Computed values

formula  case  theory  remark  electric quadrupole interaction constant C_Q(⁶⁷Zn) [MHz]
amorphous Ga-Zn mixed oxide with a molar Ga-to-Zn ratio of 1:5  Zn atom (bonded to 4 O; 3.32 Å from the defect) at interstitial H (charge -1; as H on metal; nearest metals Zn at 1.7 Å, Zn at 1.7 Å, Ga at 2.9 Å, Zn at 3.2 Å and Zn at 3.2 Å)  HSE06 on r²SCAN geometries  such values missed their lab check; a learned potential made the glass; usually not the lowest form at this charge  19.4